| crystal | system | method | remark | result |
|---|---|---|---|---|
| amorphous indium gallium zinc oxide with an atomic ratio of In:Ga:Zn = 2:3:1 | O atom (bonded to 4 In; 3.87 Å from the defect) at an O vacancy (charge 0; the missing O was bonded to 2 In, 1 Ga and 1 Zn; nearest metals Zn at 1.4 Å, In at 1.8 Å, In at 2.3 Å, Ga at 2.7 Å and Ga at 3.8 Å) | DFT (r2SCAN) | such values missed their lab check; a learned potential made the glass; the sign means little, as η is near 1 | ¹⁷O QCC (C_Q) 2.80 MHz; EFG asymmetry parameter η 0.96 |
| amorphous Ga-Zn oxide (Ga:Zn = 1:2) | O atom (bonded to 1 Ga and 2 Zn; 2.79 Å from the defect) at an O vacancy holding one H (charge -1; as H on metal; the missing O was bonded to 1 Ga and 2 Zn; nearest metals Zn at 1.5 Å, Ga at 1.6 Å, Zn at 1.9 Å, Ga at 3.2 Å and Zn at 3.2 Å) | LAK on r2SCAN geometries | such values missed their lab check; a learned potential made the glass; metals trap two of the electrons, and in HSE06 such forms are almost never as stable as charge +1; the sign means little, as η is near 1 | ¹⁷O QCC (C_Q) 3.83 MHz |